Computed values

[r2SCAN] wurtzite ZnO with Cd on 8.33% of the cation sites, (0001) film at +3% biaxial strain, one quasi-random Zn44Cd4O48 cell (remark: the same calculation in r2SCAN+rVV10 missed its lab check): electronic dielectric constant in the basal plane = 4.59, ε∞ (E ∥ c) = 4.52
[r2SCAN] wurtzite GaN with Mg on 16.7% of the cation sites and Sn on 16.7% of the cation sites, stress-free, one quasi-random Ga32Mg8Sn8N48 cell (remark: the same calculation in r2SCAN+rVV10 missed its lab check): electronic dielectric constant in the basal plane = 5.71, ε∞ (E ∥ c) = 5.91